Calculated properties

When tetragonal CaCuSi$_{3}$ (I4mm) (using the CaPtSi$_{3}$ cell parameters) is calculated with r2SCAN+SOC, the density of states within about 0.2 eV of the Fermi level is 0.193 states/eV per atom.
When tetragonal Ni$_{5}$PtRh$_{2}$ (I4/mmm) is calculated with MACE-MPA-0 (machine-learned potential), the formation energy is 0.01 eV/atom.
We ran optB88-vdW on stannite Cu2MnSnSe4 (I-42m) (-1% biaxial strain in the (001) plane) and found that its net magnetic moment is 0.61 μB/atom.
We ran r2SCAN+D4 on tetragonal GaLiS$_{4}$Zn$_{2}$ (I-42m) and found that its lowest optical phonon at the zone centre (negative if imaginary) is 102.3 cm⁻¹, its mean electronic relative permittivity is 5.040, its long-wavelength refractive index (mean over directions) is 2.245 and its birefringence (extraordinary less ordinary index) is 0.026.